First-principles data

According to DD-PBE0 on HSE06 geometries, S on O's site next to Ti on Hf's site in monoclinic HfO2 (P21/c) (charge +1, spin 1/2, on the O site with 3 Hf at a mean 2.08 Å, about C1 symmetry, nucleus: S with 1 O at 2.27 Å, 1 Ti at 2.32 Å and 3 Hf at 2.49 to 2.87 Å, part of the defect and with the most spin) (remark: this charge is never the stable one) has a quadrupole coupling eQVzz/h of ³³S of -31.6 MHz and a net spin on the atom (in its Voronoi cell) of 0.504 electrons.
According to PBEsol on HSE06 geometries, S on P's site next to a vacancy of P in zinc-blende InP (F-43m) (charge +1, spin 1/2, about C1 symmetry, nucleus: S with 3 In at 2.58 to 2.61 Å, part of the defect, 6.27 Å from the atom with the most spin) (remark: this charge is never the stable one) has a quadrupole coupling eQVzz/h of ³³S of 7.44 MHz and a net spin on the atom (in its Voronoi cell) of 0.021 electrons.